First-principles data

Q: What does PET-OMat-S (machine-learned potential) give for Al2GaP2As (P3m1) (P = 2 GPa)?
A: The volume per atom is 21 Å^3/atom.